Simulation summary

Formula; Space group; Case; Method; Remark; Result
monoclinic arsenic triselenide; -; arsenic-site nickel, on the 4e site with 3 Se neighbours at a mean 2.42 Å, in the growth that favours it most, with chemical potentials relative to the elements of -0.76 eV for Ni and -0.11 eV for As; r2SCAN+rVV10 with HSE06 band edges; not checked against measurements; "defect formation energy ΔH_D,q (q = +3, E_F = E_V) 1.63 eV; defect formation energy ΔH_D,q (q = +1, E_F = E_V) 1.31 eV; defect formation energy ΔH_D,q (q = 0, E_F = E_V) 1.53 eV; defect formation energy ΔH_D,q (q = -1, E_F = E_V) 2.27 eV; defect formation energy ΔH_D,q (q = -2, E_F = E_V) 4.26 eV; defect formation energy ΔH_D,q (q = -3, E_F = E_V) 6.06 eV"
(001)-oriented Si with an otherwise Cl-saturated 2×1 surface reconstruction; -; reaction P(SiH3)3(g) → P(SiH3)2* + SiH3* (dissociative adsorption) at the two atoms of one dimer (bare Si and bare Si), 2.36 nm² cell; HSE06-D3(BJ)//r2SCAN+rVV10 with a ωB97M-V cluster correction; not checked against measurements; "E_ads before reaction (negative = bound) -1.51 eV; ΔE from reactants at infinite separation to product -2.37 eV"
C_Si substitutional defect near the SiO2-on-4H-SiC polar-face interfaces (model 3); -; 5.1 Å into the amorphous SiO2 from interface 1, the Si face, (0001), of 4H-SiC against SiO2, at a site bonded to 4 O; r²SCAN; "one site in one model; includes a wider rearrangement of the stack; its depth differs with its charge; the same calculation in HSE06 missed its lab check"; effective Hubbard correlation energy U of the defect at charge -1 0.37 eV
gaseous WOF; -; name: fluorooxotungsten; binary-encounter-Bethe (BEB) theory on G0W0 levels//ωB97X-D3(BJ); not checked against measurements; "total EI cross section (10 eV) 0.0646 Å²; total EI cross section (12 eV) 0.460 Å²; total EI cross section (15 eV) 1.28 Å²; total EI cross section (20 eV) 2.95 Å²; total EI cross section (30 eV) 5.20 Å²; total EI cross section (50 eV) 7.12 Å²"
H2O2/hexagonal La2O3(0001) (clean); -; coverage 0.83 per nm², intact; r2SCAN+rVV10; at best metastable, as a reacted form is lower in r2SCAN+rVV10; "net Bader charge of the adsorbate -0.11 e; adsorption-induced vacuum level shift 0.49 eV"
a-InGaO (In:Ga = 1:1); -; mean spectrum of 8 random O atoms, defect-free, quenched sample 6, 1 eV broadening, energy scale calibrated to ZnO's measured peak; r2SCAN with a full core hole; "such values missed their lab check; a learned potential made the glass"; "oxygen K-edge photoabsorption onset (defined by σ reaching 0.25 Mb) 531.98 eV; O K-edge XAS intensity-weighted average energy (IWAE, 528–548 eV) 538.42 eV; O K-edge XAS peak position (1st of 2 peaks) 534.1 eV; energy position of oxygen K-edge XANES peak 2 of 2 536.6 eV"
zinc blende gallium arsenide; F-43m; gallium-site platinum, charge +1, spin 1, about Cs symmetry, nucleus: As with 4 Ga at 2.45 to 2.46 Å, 6.18 Å from the atom with the most spin; HSE06; "the ground state is unsure; sensitive to the k-mesh"; "⁷⁵As nuclear quadrupole coupling constant 16.2 MHz; asymmetry of the EFG tensor 0.07; integrated spin magnetization in the atom's Voronoi volume 0.024 electrons; s-projected spin magnetization within the atom's PAW sphere 0.002 electrons; integrated p spin density inside the atomic PAW sphere 0.012 electrons"
hydroxylated α-cristobalite SiO2(101) (single silanols, 4.9 OH/nm²); -; "band of the bend of OH bonded to Si (the lower in wavenumber of 2 such; 2 modes per cell) at the reacting site before the step Ta-O-H* + HfCl4 → Ta-O-HfCl3* + HCl (earlier: TaCl5 binds at O-H and loses Cl as HCl, then H2O replaces the grafted group's Cl with OH, releasing HCl (four times)), 1.6 nm² cell"; rev-vdW-DF2; not checked against measurements; IR band intensity per simulation cell (electric field along the surface normal) 25 km/mol
alpha-Al2O3; R-3c; N on O's site, net spin 0 μB at charge +3 and 1 μB at charge +2; DD-r2SCAN + one-dimensional multiphonon theory with HSE06 coupling; "it has rearranged away from the named sites; a lower electronic state was found; the repulsion is overstated; such values missed their lab check badly, and real capture can be far faster"; hole capture cross section by direct multiphonon emission at 300 K for the defect in charge state +2 1.8e-23 cm²
vanadium trialuminide; I4/mmm; D022 structure, in shear on (010) along [100], other stresses relaxed; RPBE; -; "Cauchy shear stress τ under 1.4% shear deformation 1.77 GPa; Cauchy shear stress τ under 3.5% shear deformation 4.40 GPa; Cauchy shear stress τ under 7% shear deformation 8.60 GPa; Cauchy shear stress τ under 10.5% shear deformation 12.4 GPa; Cauchy shear stress τ under 14% shear deformation 15.7 GPa; Cauchy shear stress τ under 17.5% shear deformation 18.4 GPa"
the gas-phase protolysis B(CH3)3 + HI → BI(CH3)2 + CH4; -; -; PBE0-D3(BJ)//ωB97X-D3(BJ); -; heat of reaction ΔH at 298 K -72.9 kJ mol⁻¹
non-crystalline In2O3; -; "O atom (bonded to 4 In; 2.99 Å from the defect) at an O vacancy (charge +2; the missing O was bonded to 4 In; nearest metals In at 2.1 Å, In at 2.3 Å, In at 2.6 Å, In at 2.7 Å and In at 3.3 Å)"; LAK on r2SCAN geometries; "such values missed their lab check; a learned potential made the glass"; ¹⁷O C_Q -2.50 MHz
conversion of adsorbed ethylcyclopentadiene to surface-bound ethylcyclopentadienyl and atomic hydrogen on Rh(100); -; EtCpH: 1-ethylcyclopentadiene; optB88-vdW//rev-vdW-DF2; not checked against measurements; reaction energy at infinite separation of the adsorbed species -0.73 eV
amorphous multicomponent oxide with In, Ga and Zn cations in a mole ratio of 3:1:1; -; "Zn atom (bonded to 4 O; 2.66 Å from the defect) at an O vacancy (charge 0; the missing O was bonded to 1 In and 2 Ga; nearest metals In at 1.5 Å, Ga at 1.6 Å, Ga at 2.4 Å, Zn at 2.7 Å and In at 3.4 Å)"; LAK on r2SCAN geometries; "such values missed their lab check; a learned potential made the glass"; electric quadrupole interaction constant C_Q(⁶⁷Zn) -15.4 MHz
elementary step Si3H8* → SiH3SiHSiH3* + H* on the Cl-precovered (6.3 per nm²) Si-terminated PtSi(011) surface, axes b < a < c; -; 1.58 nm² cell; optB88-vdW//rev-vdW-DF2; "the same calculation in rev-vdW-DF2 missed its lab check on clean surfaces' barriers; the surface itself rearranges; it binds differently on the clean surface"; ΔΔE_TS (covered − clean, each vs. gas phase) 0.72 eV
amorphous multicomponent oxide with In, Ga and Zn cations in a mole ratio of 2:1:1; -; "O atom (bonded to 4 In; 3.11 Å from the defect) at an O vacancy (charge 0; the missing O was bonded to 3 In and 1 Zn; nearest metals Zn at 1.5 Å, In at 2.1 Å, In at 2.1 Å, In at 2.6 Å and In at 3.5 Å)"; HSE06 on r2SCAN geometries; "such values missed their lab check; a learned potential made the glass; it may ionize in a larger cell; the sign means little, as η is near 1"; ¹⁷O C_Q -2.33 MHz